We ran transition-state theory on rev-vdW-DF2//r²SCAN+rVV10 on the reaction N-[C6H12BO2]* + MoO2Cl2 → N-MoOCl2(O[C6H12BO2])* at a full inhibitor layer of pinacolborane (bound by HBpin + H* → BC6H12O2* + H2; 1.7 per nm²) on amorphous Si$_3$N$_4$ surface with 4.3 NH$_2$ nm⁻² and 4.3 NH nm⁻² (supercell area 1.16 nm², p$_{gas}$ = 10 Pa) (remark: not checked against measurements; its edge-sharing tetrahedra may be unusually reactive; one patch of a glass that a learned potential made; the product can fall back, so it assumes a further step that takes 1 s; the slab has a lower form; with estimated vibrations) and found that its common logarithm of the net per-site reaction rate in s⁻¹ at 250 °C, competition from other reactions ignored is -10.3, its common logarithm of the net per-site reaction rate in s⁻¹ at 400 °C, competition from other reactions ignored is -11.2 and its common logarithm of the net per-site reaction rate in s⁻¹ at 550 °C, competition from other reactions ignored is -11.8.

When the reaction [C2H5O]* + Mo(CO)6 → [C2H5O]Mo(CO)5* + CO at a full inhibitor layer of ethanol (bound by EtOH → C2H5O* + ½ H2; 6.7 per nm²) on pristine W(110) (supercell area 1.48 nm², p$_{gas}$ = 10 Pa) is calculated with transition-state theory on rev-vdW-DF2//r²SCAN+rVV10 (remark: not checked against measurements; from a constrained structure, not a true saddle; the final products' energy is unknown; with estimated vibrations), the common logarithm of the net per-site reaction rate in s⁻¹ at 150 °C, competition from other reactions ignored is -57.2, the common logarithm of the net per-site reaction rate in s⁻¹ at 250 °C, competition from other reactions ignored is -46.8 and the common logarithm of the net per-site reaction rate in s⁻¹ at 350 °C, competition from other reactions ignored is -39.6.

When the reaction O-[C3H9Si]* + Hf(NMe2)4 → O-Hf(NMe2)3* + [C3H9Si]NMe2 (Hf(NMe2)4 = tetrakis(dimethylamido)hafnium) at a full inhibitor layer of (dimethylamino)trimethylsilane (bound by SiMe3(NMe2) + H* → SiC3H9* + C2H7N; 2.7 per nm²), less one molecule per cell, on amorphous Al2O3 with 7.2 OH per nm² (1.11 nm² cell, gas at 10 Pa) is calculated with transition-state theory on optB88-vdW//r²SCAN+rVV10 (remark: not checked against measurements; one patch of a glass that a learned potential made; the slab has a lower form; with estimated vibrations), the common logarithm of the net per-site reaction rate in s⁻¹ at 150 °C, competition from other reactions ignored is -7.3, the common logarithm of the net per-site reaction rate in s⁻¹ at 250 °C, competition from other reactions ignored is -6.8 and the common logarithm of the net per-site reaction rate in s⁻¹ at 350 °C, competition from other reactions ignored is -6.8.

We ran transition-state theory on optB88-vdW//r²SCAN+rVV10 on the reaction CCTBA → Co2(CO)6* + C6H10* (CCTBA = dicobalt hexacarbonyl tert-butylacetylene) on pristine Ru(0001) (supercell area 1.01 nm², p$_{gas}$ = 10 Pa) (remark: r2SCAN+rVV10 missed its lab check on sticking probabilities; a higher saddle may lie on the way; crowded by its periodic images; other bonds change too; the adsorbed molecule has a nearly broken bond; the product can fall back, so it assumes a further step that takes 1 s; the saddle covers only part of the step; the saddle may be that of another motion; with estimated vibrations) and found that its common logarithm of the net per-site reaction rate in s⁻¹ at 150 °C, competition from other reactions ignored is 4.1, its common logarithm of the net per-site reaction rate in s⁻¹ at 250 °C, competition from other reactions ignored is 4.0, its common logarithm of the net per-site reaction rate in s⁻¹ at 350 °C, competition from other reactions ignored is 3.9 and its common logarithm of the net per-site reaction rate in s⁻¹ at 450 °C, competition from other reactions ignored is 3.7.

When the reaction [C11H19O2]* + Ru(tmm)(CO)3 → [C11H19O2]Ru(tmm)(CO)2* + CO (Ru(tmm)(CO)3 = tricarbonyl(trimethylenemethane)ruthenium) at a full inhibitor layer of 2,2,6,6-tetramethyl-3,5-heptanedione (enol) (bound by Hthd + OH* → C11H19O2* + H2O; 1.4 per nm²), less one molecule per cell, on a-SiO$_2$ slab with 4.1 surface OH per nm² (supercell area 1.45 nm², p$_{gas}$ = 10 Pa) is calculated with transition-state theory on HSE06-D3(BJ)//r²SCAN+rVV10 (remark: not checked against measurements; from a constrained structure, not a true saddle; one patch of a glass that a learned potential made; the final products' energy is unknown; the slab has a lower form; with estimated vibrations), the common logarithm of the net per-site reaction rate in s⁻¹ at 150 °C, competition from other reactions ignored is -45.3, the common logarithm of the net per-site reaction rate in s⁻¹ at 250 °C, competition from other reactions ignored is -37.0 and the common logarithm of the net per-site reaction rate in s⁻¹ at 350 °C, competition from other reactions ignored is -31.3.

We ran transition-state theory on optB88-vdW//r²SCAN+rVV10 on the reaction SiPh(OMe)3 → SiPh(OMe)2* + OMe* (SiPh(OMe)3 = trimethoxy(phenyl)silane) on a-HfO$_2$ slab with 6.7 surface OH per nm² (supercell area 1.19 nm², p$_{gas}$ = 10 Pa) (remark: r2SCAN+rVV10 missed its lab check on sticking probabilities; a lower path may exist; a proton moves first, over the path's highest saddle; includes a surface proton's move; one patch of a glass that a learned potential made; other bonds change too; the product can fall back, so it assumes a further step that takes 1 s) and found that its common logarithm of the net per-site reaction rate in s⁻¹ at 150 °C, competition from other reactions ignored is 1.1, its common logarithm of the net per-site reaction rate in s⁻¹ at 250 °C, competition from other reactions ignored is -1.4, its common logarithm of the net per-site reaction rate in s⁻¹ at 350 °C, competition from other reactions ignored is -3.8 and its common logarithm of the net per-site reaction rate in s⁻¹ at 450 °C, competition from other reactions ignored is -5.6.

When the reaction [C4H9S]* + SiH2I2 → I* + [C4H9S]SiH2I* at a full inhibitor layer of butanethiol (bound by BuSH → C4H9S* + ½ H2; 6.1 per nm²) on pristine Cu(111) (supercell area 1.48 nm², p$_{gas}$ = 10 Pa) is calculated with transition-state theory on r²SCAN+rVV10 (remark: not checked against measurements; a higher saddle may lie on the way; a product has no bond to the surface, and might desorb; an inhibitor lifts off the surface, over an unknown barrier; from a constrained structure, not a true saddle; includes a rearrangement of the surface; the product can fall back, so it assumes a further step that takes 1 s; the top may be a constrained point on the way into the layer; with estimated vibrations), the common logarithm of the net per-site reaction rate in s⁻¹ at 250 °C, competition from other reactions ignored is -23.7, the common logarithm of the net per-site reaction rate in s⁻¹ at 400 °C, competition from other reactions ignored is -18.2 and the common logarithm of the net per-site reaction rate in s⁻¹ at 550 °C, competition from other reactions ignored is -15.3.